With DFT (r2SCAN), we obtain for InGa₃N₄ (I4̄2m, no. 121) an electron effective mass of 0.13 m₀.

Calculations on MgHgS2 (P-4m2) (-1% biaxial strain in the (001) plane) with DFT (PBEsol) yield an electron effective mass of 0.14 m₀.

Calculations on cubic BAs (F-43m) with DFT (PBEsol) yield an electron effective mass of 0.29 m₀.

Calculations on ZnSiN2 (P3m1) (+2% biaxial strain in the (10-10) plane, other dimensions held) with GLLB-SC yield an electron effective mass of 0.25 m₀.

Experimentally, PbS (Fm-3m) has an electron mass of 0.16 m_e (halite, density-of-states). With vdW-DF-cx, we obtain for galena (PbS) (Fm3̄m, no. 225) an electron effective mass of 0.14 m₀.

With r²SCAN+rVV10, we obtain for Cs₂SeCl₆ (Fm3̄m, no. 225) an electron effective mass of 0.59 m₀.

Calculations on Na2Te (Fm-3m) (at 4 GPa) with AM05 yield an electron effective mass of 0.22 m₀.

Calculations on NaCl-type SrSe (-2.4% uniaxial strain along [110]) with DFT (LDA) (remark: doubtful) yield an electron effective mass of 0.34 m₀.